First-principles data

We ran RPBE//rev-vdW-DF2 on MoOCl4 adsorbed on Mo(110) precovered with 14.3 Zn per nm² (1.12 nm² cell) (remark: the same calculation in rev-vdW-DF2 missed its lab check on clean surfaces; an adsorbed state may be short-lived; it may split as it lands; it binds differently on the clean surface) and found that its change in E_ads with respect to the pristine surface (positive = less strongly bound) is 2.88 eV.

When an O atom (bonded to 4 In; 3.88 Å from the defect) at interstitial H (charge -1; as a hydroxyl; nearest metals Ga at 2.5 Å, Zn at 2.7 Å, In at 2.7 Å, Zn at 3.1 Å and In at 3.2 Å) in amorphous In-Ga-Zn-O (In:Ga:Zn = 4:1:1) is calculated with DFT-r2SCAN (remark: such values missed their lab check; a learned potential made the glass; it may ionize in a larger cell; metals trap two of the electrons, and in HSE06 such forms are almost never as stable as charge +1), the ¹⁷O QCC (C_Q) is 3.04 MHz and the EFG asymmetry parameter η is 0.55.

We ran DFT-HSE06 on a silicon dopant on a zirconium site in monoclinic zirconium dioxide (net spin 0 μB at charge 0 and 1 μB at charge -1, in a metastable form at charge 0) (remark: the host also self-traps holes; such values missed their lab check) and found that its emission bandwidth at 0 K for hole capture by a center of charge -1 is 0.42 eV.

We ran DFT-HSE06 on a nitrogen dopant on an oxygen site in anatase (titania) (charge 0, spin 1/2, about C2v symmetry, nucleus: N with 3 Ti at 1.98 to 2.07 Å, part of the defect and with the most spin) (remark: this charge is never the stable one) and found that its PAW-sphere p spin population of the atom is 0.524 electrons.

When a Ga atom (bonded to 4 O; 3.45 Å from the defect) at interstitial H (charge -1; as H on metal; nearest metals Zn at 1.6 Å, In at 2.0 Å, In at 3.3 Å, Ga at 3.4 Å and In at 3.6 Å) in amorphous In-Ga-Zn-O (In:Ga:Zn = 2:2:1) is calculated with DFT-r2SCAN (remark: not checked against measurements; a learned potential made the glass; usually not the lowest form at this charge; includes a lasting rearrangement of the glass; without the cell's charged background, about 0.2 eV higher per unit of positive charge; with the core hole its sign may differ), the initial-state Ga 1s binding energy relative to the average for gallium in the defect-free film is 0.02 eV and the initial-state chemical shift of the Ga 1s XPS binding energy from the same atom's defect-free value is -0.06 eV.

We ran DFT-PBEsol on the indium monovacancy (V_In) in cubic indium(III) oxide (C2-symmetric In site, charge -3) (remark: a lower structure may have been missed; this charge state may not be the stable one) and found that its vacancy–O distance (2 nearest O atoms) is 2.24 Å, its vacancy–O distance (3rd to 4th nearest O atoms) is 2.45 Å and its radial distance r of the 5th to 6th nearest O atoms from the vacancy centre is 2.55 Å.

When the Σ11 (113) twin boundary in B20 CoSi is calculated with RPBE (remark: not checked against measurements), the interfacial work of separation is 2.99 J/m².

We ran HSE06 on r2SCAN geometries on an O atom (bonded to 1 In and 3 Zn at 1.91 to 2.25 Å) in amorphous In-Ga-Zn-O (In:Ga:Zn = 1:1:2) (defect-free, quenched sample 6) (remark: such values missed their lab check; a learned potential made the glass) and found that its ¹⁷O QCC (C_Q) is 2.90 MHz.

We ran RPBE//r2SCAN+rVV10 on the initially clean α-MoO3(010) surface after adsorption of 10.8 HF molecules per nm² (1.29 nm² cell) (remark: a rebuilt layer, which a real surface needn't reach; the slab may be too thin) and found that its vacuum level shift relative to the unmodified surface, referenced to the electrostatic potential deep in the slab is -0.57 eV.

We ran CCSD(T)//PBE0-D3(BJ) on the gas-phase reaction SiH3OH → SiHOH + H2 (remark: the same calculation in ωB97M-V missed its lab check on main-group barriers) and found that its ΔH‡(298 K), single step is 271.1 kJ/mol.

We ran HSE06 on r2SCAN geometries on an O atom (neighbours Zn at 1.98 Å (which has 4 O), In at 2.06 Å (5 O), In at 2.07 Å (5 O), In at 2.48 Å (6 O); 2.63 Å from the defect) at an O vacancy holding one H (charge +1; as H on metal; the missing O was bonded to 3 In and 1 Ga; nearest metals Ga at 1.9 Å, In at 2.2 Å, In at 2.4 Å, In at 2.6 Å and Zn at 3.3 Å) in amorphous InGaZnO4 of low density (5.53 g/cm³) (remark: such values missed their lab check; a learned potential made the glass; includes a lasting rearrangement of the glass) and found that its ¹⁷O QCC (C_Q) is 3.62 MHz and its EFG asymmetry parameter η is 0.29.

We ran DFT-r2SCAN on an isolated 0.31 nm thick (111) slab of nickel disilicide [Fm-3m] (3 atomic layers, both faces Si-terminated and cut 0.78 Å above the next Ni layer, 300 K, current along [10-1]) (remark: not checked against measurements) and found that its ballistic-limit G/W (chemical potential shift Δμ = -0.2 eV) is 2.81 G₀/nm, its ballistic-limit G/W (chemical potential shift Δμ = -0.1 eV) is 3.62 G₀/nm, its ballistic-limit G/W (chemical potential shift Δμ = +0.1 eV) is 4.55 G₀/nm and its ballistic-limit G/W (chemical potential shift Δμ = +0.2 eV) is 4.45 G₀/nm.

We ran HSE06+D3(BJ)//r2SCAN+rVV10 on a supported Ag_6 cluster on bare InP(110) (lowest form found, unreacted with the surface) (remark: the same calculation in r2SCAN+rVV10 missed its lab check; a larger cell may hold a lower, longer shape) and found that its energy gain per atom on clustering of isolated adatoms (positive if clustering is favorable) is 0.53 eV, its cohesive energy per atom of the adsorbed cluster, including its bonding to the surface, vs. free atoms (positive = bound) is 2.31 eV and its energy to split into supported clusters of 4 and 2 atoms is -0.33 eV.

We ran r2SCAN+rVV10 on a C atom (in C5H13O2Si; bonded to 3 H and O; one of 2 alike) of the adsorbed product of the step O-H* + Si(nPr)(OMe)3 → O-Si(nPr)(OMe)2* + MeOH on hydroxylated monoclinic HfO2(-111), with 2.3 terminal OH and 2.3 bridging OH per nm² (coverage 0.76 per nm²) (remark: the product may have lower forms) and found that its d_C-H is 1.09 Å, its d_C-O is 1.43 Å and its height relative to the topmost heavy atom of the surface before adsorption is 1.4 Å.

When an O atom (bonded to 2 In and 1 Zn at 2.02 to 2.18 Å) in amorphous In-Ga-Zn oxide (In:Ga:Zn = 3:1:2) (defect-free, quenched sample 4) is calculated with HSE06 on r2SCAN geometries (remark: such values missed their lab check; a learned potential made the glass), the ¹⁷O QCC (C_Q) is 5.10 MHz.

We ran dielectric-dependent range-separated hybrid r2SCAN on Cr_Hf in free-standing monolayer 1T-HfSe2 and found that its stable charge state at midgap Fermi level is -1 e, its upper limit of the stable charge-state range is 0.00 e and its lowest stable charge state is -1 e.

When a surface Rh atom (bonded to 9 Rh, and to N of the adsorbate; 0.1 Å above the adsorbate-free surface's top heavy atom; one of 2 alike) beside intact adsorbed SiH(NMe2)3 on bare Rh(111) surface (coverage 1.01 per nm²) is calculated with RPBE ΔSCF on r2SCAN+rVV10 geometries (remark: its lab check passed, but had no case like this; partly dissociated, with a bond stretched by over 18%; at best metastable, as a reacted form is lower), the Rh 3d5/2 BE (vs. E_F, one-point calibration to experiment) is 307.18 eV and the Rh 3d5/2 binding energy shift relative to the substrate peak is -0.04 eV.

When the decomposition of adsorbed Mo(HBr)(NH2) to adsorbed Mo(NH2) and HBr over the Mo/N-terminated (001) surface of β-Mo2N is calculated with r2SCAN+rVV10//rev-vdW-DF2 (remark: this method puts whole depositions too far uphill), the ΔE_rxn (species adsorbed separately) is 0.04 eV.

When a phosphorus dopant on an oxygen site in α-quartz silicon dioxide [P3221] (charge -1, C1 symmetry) is calculated with DFT-r2SCAN, the average distance between the defect P atom and 2 neighboring Si atoms is 2.091 Å and the net μ_spin is 0 μB.

We ran RPBE ΔSCF on r2SCAN+rVV10 geometries on a C atom (in C6H5S; bonded to 2 C and S, and to Ru of the surface) of reacted PhSH (split into C6H5S (on Ru) and H (on Ru)) on bare Ru(0001) (coverage 0.99 per nm²) (remark: its lab check passed, but had no case like this; other products may be lower) and found that its C 1s BE (vs. E_F, one-point calibration to experiment) is 284.66 eV.

We ran r2SCAN+rVV10//rev-vdW-DF2 on the NO adlayer on the Sc/Si-terminated ScSi(010) surface (c < a < b) (1.16 nm² cell) (remark: not checked against measurements; the surface itself rearranges; the program warned about an electronic state) and found that its average chemisorption or physisorption energy per adsorbate at 3.4 per nm², negative if bound is -3.48 eV.

We ran rev-vdW-DF2 on r2SCAN+rVV10 geometries on one Rh atom on free-standing monolayer h-BN with a single B vacancy, at 6% biaxial tension (remark: not checked against measurements; leaving the opening costs more) and found that its cross-layer diffusion barrier starting at the landing site is 1.05 eV.

We ran DFT (LDA) on antipolar orthorhombic (Pbca) ZrO2 with Y on 6.25% of the cation sites and Ta on 6.25% of the cation sites (clamped to the polar phase's (001) plane at +2% biaxial strain, in its own lowest orientation, one quasi-random Zr28Y2Ta2O64 cell) (remark: not checked against measurements) and found that its shortest cell edge in the pseudocubic setting is 4.910 Å, its median of the three pseudocubic lattice parameters is 5.124 Å and its largest pseudocubic lattice parameter is 5.320 Å.

We ran HSE06 on r2SCAN+rVV10 geometries on a free-standing (101) film of 8 cation layers cut from polar orthorhombic (Pca21) Hf0.5Zr0.5O2 (polar axis c, Hf and Zr in alternate planes, at -1.5% biaxial strain, with 1 × (OH⁻ added on the positive face and H⁺ added on the negative face) per 36 Å² cell) (remark: not checked against measurements) and found that its surface energy per unit area (mean of both faces, relative to the equally strained crystal and free H2O at 0 K) is 1.14 J/m², its energy relative to the bulk monoclinic (P21/c) phase without strain and free H2O at 0 K is 402.9 meV per cation and its ΔE_bulk of the parent crystal at the same strain vs. the strain-free m-phase (P21/c) is 85.2 meV per cation.

We ran ωB97M-V//ωB97X-D3(BJ) on the gas-phase dissociative ionization e⁻ + Co(CO)(NO)(NCMe) → Co(CO)(NCMe)⁺ + NO + 2 e⁻ (NCMe: acetonitrile) (remark: not checked against measurements; spin-contaminated) and found that its thermodynamic energy threshold E_thr at 0 K is 6.96 eV.

We ran RPBE on diffusion of the Si self-interstitial along the (101) twin boundary in MnP-type NiSi (remark: not checked against measurements; a path might leave an antisite behind) and found that its barrier height for diffusive migration along [010] is 1.44 eV.

We ran rev-vdW-DF2 on r2SCAN+rVV10 geometries on a single S atom on freestanding pristine hexagonal 2L-SiO2 (at its deepest site) and found that its total m_spin is 2 μB.

When the reaction HCN* → CH* + N* on Al/Ir-terminated IrAl(110) is calculated with r2SCAN+rVV10//rev-vdW-DF2 (remark: the same calculation in rev-vdW-DF2 missed its lab check), the E_TS − E_IS, with the adsorbed reactant as initial state is 1.58 eV and the E_a,app (from the gas-phase reactant) is 0.03 eV.

We ran ωB97M-V/SMD//B3LYP-D4 with 12 explicit outer waters plus a DLPNO-CCSD(T) correction found without them on the reaction [TiCl5(H2O)]⁻ + Cl⁻ ⇌ [TiCl6]²⁻ + H2O in aqueous solution (remark: the same calculation in ωB97M-V/SMD missed its lab check; the method's mean absolute error on like measurements is 2.3 log units) and found that its decadic logarithm of the complexation constant at 25 °C is -3.2.

When Al5Ni2Zr [I4/mmm] (r2SCAN structure) is calculated with PBEsol + Boltzmann transport with a constant relaxation time (remark: the same calculation in r2SCAN missed its lab check on Hall coefficients for a constant mean free path; so anisotropic that a polycrystal's value can lie far from the mean), the ordinary Hall coefficient for B ∥ a and ω_cτ ≪ 1 at 295 K (R_H < 0 for electrons) is 1.61 ×10⁻¹⁰ m³/C, the low-field ordinary Hall coeff. (295 K, B ∥ c, n-type negative) is -0.168 ×10⁻¹⁰ m³/C and the direction-averaged ordinary low-field Hall coefficient R_H at 295 K (negative for electrons) is 1.01 ×10⁻¹⁰ m³/C.

When an H atom (neighbours Ga at 1.66 Å (which has 4 O), Zn at 1.92 Å (3 O), In at 2.40 Å (5 O); nearest O at 2.58 and 2.60 Å) at an O vacancy holding two H (charge 0; as two H on metals; the missing O was bonded to 1 In, 2 Ga and 1 Zn; nearest metals Zn at 1.9 Å, Ga at 2.0 Å, In at 2.2 Å, Ga at 3.0 Å and Ga at 3.2 Å) in amorphous In-Ga-Zn-O (In:Ga:Zn = 1:2:1) is calculated with HSE06 on r2SCAN geometries (remark: such values missed their lab check, which had only other elements; a learned potential made the glass; includes a lasting rearrangement of the glass), the C_Q(²H) is 0.058 MHz and the EFG asymmetry parameter η is 0.42.

When a pair made of an oxygen dopant on a carbon site and a silicon vacancy in 4H-silicon carbide (4H polytype, charge +1, spin 3/2, on the hexagonal site of C and the quasi-cubic site of Si, about Cs symmetry, nucleus: C with 4 Si at 1.88 to 1.90 Å, 2.9 Å from the atom with the most spin, mean of 3 alike) is calculated with DFT-HSE06 (remark: a state with opposed spins is lower; not HSE06's ground state), the A_iso(¹³C) is 7.12 MHz, the anisotropic ¹³C HFC A_aniso (A∥ = A_iso + 2A_aniso) is 1.71 MHz, the net spin within the atom's Voronoi cell is 0.046 electrons, the s-orbital spin population in the atom's PAW sphere is 0.004 electrons and the PAW-sphere p spin population of the atom is 0.025 electrons.